Calculated properties

ST12 germanium, +1.5% equibiaxial strain in (100)
functional: DFT-PBEsol
median energy of optical excitations: 1.941 eV
energy difference ΔE with respect to the unstrained lattice: 3.794 meV/atom
average in-plane stress (tensile positive): 1.962 GPa